DFT results

Crystal	Space group	System	Functional	Remark	Result
vacancy-compensated, anion-doped Pca2₁ HfO2 with C on 3.12% of anion sites and 3.12% of O sites empty	-	fully relaxed Hf32C2O60 supercell	GGA-PBEsol	not checked against measurements	lattice constant a 5.221 Å; lattice constant b 4.987 Å; lattice constant c 5.072 Å
AuAl2	Fm-3m	one S atom captured by the Al monovacancy, 4 Au and 6 Al around the sulfur atom	r²SCAN	not checked against measurements; the lowest interstitial has a host atom off its site, which may take a high barrier to reach; in the undisturbed crystal it would dissolve less, bind to vacancies more strongly and perhaps move faster	binding energy of interstitial S to the vacancy (positive if they attract, without zero-point energy) 1.97 eV; binding energy of interstitial S to the vacancy (positive if they attract, with zero-point energy) 1.98 eV
Ru(0001) (clean)	-	loss peak (mostly the rock of CH3 bonded to C) in the infrared difference spectrum (after less before, reacting groups only, field normal to the surface, 20 cm-1 line width) of the step ZnEt* → Zn* + Et* (earlier: ZnEt2 dissociates at its bond to Et), 1.0 nm² surface cell	r2SCAN+rVV10	not checked against measurements; the product may have lower forms	infrared intensity lost (per cell, as that of one line of the same height) 38 km/mol
monoclinic ZrO2	P21/c	Nb-vacancy pair (Nb_{Zr}–V_{O}), charge +2, spin 1/2, on the O site with 3 Zr at a mean 2.09 Å, about C1 symmetry, nucleus: Zr with 7 O at 2.05 to 2.28 Å, 3.4 Å from the atom with the most spin	PBEsol on HSE06 geometries	not checked against measurements	quadrupole coupling eQVzz/h of ⁹¹Zr -30.6 MHz
a-GaZnO (Ga:Zn = 1:1)	-	Ga atom (with a share of the trapped electrons; neighbours O at 1.82, 1.90 and 2.00 Å; nearest metal Zn at 2.39 Å; 1.39 Å from the defect) at an O vacancy (charge 0; the missing O was bonded to 2 Ga and 1 Zn; nearest metals Ga at 1.4 Å, Zn at 1.8 Å, Ga at 2.0 Å, Zn at 3.1 Å and Zn at 3.2 Å)	LAK ΔSCF on r2SCAN geometries	not checked against measurements; a learned potential made the glass	core-level Ga 2p binding-energy shift (relative to its element's mean in the defect-free film) -0.71 eV
NH3 adsorbed on I-precovered Mo(321) with 6.3 I atoms per nm²	-	supercell area of 1.11 nm²	rev-vdW-DF2	this method missed its lab check on clean surfaces	adsorption energy (negative if bound) -1.00 eV; change in adsorption energy from the clean surface (positive if weaker) 0.18 eV
H interstitial close to the Ge(001)/HfO2 interface	-	0.1 Å into the Ge from interface 2, the lower (001) face of Ge against HfO2, bonded to 1 O at charge +1, bonded to 1 O at charge -1	HSE	one site in one model; one charge is only metastable; includes a wider rearrangement of the stack; the H stays a proton, with its electrons on the stack's own atoms; its depth differs with its charge; this method missed its lab check; includes rebonding	mass-weighted displacement ΔQ between the charge states (+1/-1) 33.1 amu^½ Å
amorphous In-Ga-Zn oxide (In:Ga:Zn = 1:1:4)	-	Zn atom (neighbours O at 1.92, 1.95, 1.99 and 2.12 Å; nearest metal Ga at 2.87 Å; 2.28 Å from the defect) at an O vacancy with one H 2.2 Å away (charge 0; as H on metal; the missing O was bonded to 4 Zn; the metals nearest to the vacant site are Zn at 1.5 Å, Zn at 2.3 Å, Zn at 2.9 Å, Zn at 3.1 Å and Zn at 3.2 Å)	LAK on r2SCAN geometries	a learned potential made the glass; it may ionize in a larger cell; this form is never the stable one in HSE06	net s spin on the atom (in its PAW sphere) 0.002 electrons; net p spin on the atom (in its PAW sphere) 0.003 electrons; net d spin on the atom (in its PAW sphere) 0.008 electrons
zinc cluster containing 4 atoms, supported on copper(100)	-	minimum-energy piled-up or vertical arrangement	r2SCAN+rVV10	-	shortest Zn-Zn distance within the cluster 2.52 Å; shortest distance to a surface Cu atom 2.43 Å; net Bader charge on the cluster 0.38 e; net Hirshfeld spin moment on the cluster 0.0 μB; adhesion energy against the free cluster frozen in this shape (positive if bound) 5.56 eV
gas-phase ligand exchange MoH2(EtCp)2 + AlH3 → MoH3(EtCp) + AlH2(EtCp)	-	-	PW6B95-D3(BJ)//ωB97X-D3(BJ)	not checked against measurements	transition-state enthalpy at 298 K (relative to the separated reactants, singlet path, step 2 of 2) 10.2 kJ/mol
missing oxygen atom in amorphous In-Ga-Zn oxide with In, Ga and Zn in the atomic ratio 10:1:1	-	sample mean	r2SCAN + transition-state theory	a learned potential made the glass; not checked against measurements	log10 of the defect's diffusivity in cm²/s (charge +2, at 100 °C) -18.9; log10 of the defect's diffusivity in cm²/s (charge +2, at 200 °C) -15.3; log10 of the defect's diffusivity in cm²/s (charge +2, at 300 °C) -13.0
HfZrO4	Pc	La on Zr's site next to W on Hf's site, polar orthorhombic phase, Hf and Zr in alternate (001) planes, charge -1, spin 1, about C1 symmetry, nucleus: O with 1 W at 2.10 Å, 2 Zr at 2.15 to 2.32 Å and 1 Hf at 2.21 Å, 2.1 Å from the atom with the most spin	HSE	-	principal ¹⁷O hyperfine value (smallest in size) 0.58 MHz; principal ¹⁷O hyperfine value (middle in size) -1.93 MHz; principal ¹⁷O hyperfine value (largest in size) 4.94 MHz; core-polarization part of the isotropic ¹⁷O hyperfine coupling 1.20 MHz